Calculated properties

crystal; symmetry; method; density of states at the Fermi level [per eV per atom]
La4PtS7; C2/m; DFT (r2SCAN); 0.20
SnTa3S8; P6_3mc, hexagonal; DFT (r2SCAN); 0.35
YAu3Si2; C2/m, monoclinic; DFT (r2SCAN); 0.32
Th3HgC; Pm-3m, cubic; DFT (r2SCAN); 0.67
SrCaZn; P4/mmm, tetragonal; DFT (r2SCAN); 0.76
VCoNiZn; P4mm, tetragonal; DFT (r2SCAN); 0.67
Sc6CuSb2; P-62m; DFT (r2SCAN); 0.67
Ti2Se2S; R-3m; r²SCAN+rVV10; 0.40